Calculations on Hf₃Pt₂PdAl₃ [P6̄2m, hexagonal] with PBEsol yield a formation energy from the elements of -0.9 eV per atom.
With r2SCAN, we obtain for Ba7Bi3S2 [I4/mmm] a formation energy from the elements of -1.4 eV per atom.
Calculations on CoIr₂Ni₃Si₆ [P4mm, tetragonal] with vdW-DF2 yield a formation energy from the elements of -0.2 eV per atom.
With MACE-MPA-0 (machine-learned potential), we obtain for AuAlO₂ [R3m, rhombohedral] (remark: doubtful: it relaxed to a cell whose proportions differ from the given one's by over 8%) a formation energy from the elements of -1.5 eV per atom.
Calculations on MgPb₄S₅ [R3̄m, rhombohedral] with PET-MAD-S 1.6 (machine-learned potential) yield a formation energy from the elements of -0.9 eV per atom.
With r2SCAN, we obtain for InAl4P4Sb [R3m] a formation energy from the elements of -0.5 eV per atom.
Calculations on NpC₆ [P4/mmm, tetragonal] with PBEsol (remark: not the ground state) yield a formation energy from the elements of 2.0 eV per atom.
With r2SCAN, we obtain for Fe3MnSi4 [R3] a formation energy from the elements of -0.3 eV per atom.
With MACE-MPA-0 (machine-learned potential), we obtain for Ga4SnSb2Se [I-42m] a formation energy from the elements of -0.2 eV per atom.
With PET-OMat-S (machine-learned potential), we obtain for RhPdNi₂Ge₂ [P4mm, tetragonal] a formation energy from the elements of -0.4 eV per atom.
Calculations on NaReF₆ [Fm3̄m, cubic] with PBEsol yield a formation energy from the elements of -2.3 eV per atom.
With MACE-MPA-0 (machine-learned potential), we obtain for bismuth tantalate (BiTaO₄) [Pnna, orthorhombic] a formation energy from the elements of -2.4 eV per atom.
With r2SCAN, we obtain for RuFeP₂ [P2₁/m, monoclinic] (remark: doubtful: it includes the strain energy of another functional's geometry) a formation energy from the elements of -0.5 eV per atom.
Calculations on WP₄ [C2/c, monoclinic] with r²SCAN+rVV10 (remark: doubtful: it includes the strain energy of another functional's geometry) yield a formation energy from the elements of -0.3 eV per atom.
Calculations on WRhPtPd [P4mm, tetragonal] with HSE06 yield a formation energy from the elements of -0.2 eV per atom.
Calculations on PdRu₈ [I4/mmm, tetragonal] with LDA (remark: doubtful: it includes the strain energy of another functional's geometry) yield a formation energy from the elements of 0.1 eV per atom.